Simulation summary

At the ωB97M-V/SMD//B3LYP-D4 level, the aqueous cleavage of the Si-Si bond of Si(OH)3-SiH3 (a cluster model of silicon) by HF2⁻ (no further explicit waters, etchant at 1 mol/L, associative path) (remark: this method missed its lab check; B3LYP-D4 and ωB97M-V disagree, so the saddle may be misplaced; with so few waters the separated reactants lie too high, so the etchant seems too reactive) shows a contribution of the gas-phase electronic energy to Δ‡G at T = 25 °C of 8.0 kJ/mol, a continuum solvation contribution to the Gibbs energy of activation at 25 °C of 36.2 kJ/mol, a zero-point vibrational energy (ZPVE) contribution to the Gibbs energy of activation at 25 °C of -1.7 kJ/mol, a thermal contribution to the activation enthalpy (excluding zero-point energy) at 25 °C of 1.5 kJ/mol and an activation entropy term −TΔS‡ at 25 °C of -3.1 kJ/mol. According to PBEsol on rescaled r2SCAN geometries, interstitial C in Ni2Al3 [P-3m1] (energetically preferred site, surrounded by 1 Ni and 4 Al, C chemical potential from diamond) (remark: not checked against measurements) has a solution energy E_sol excluding zero-point energy of 2.88 eV.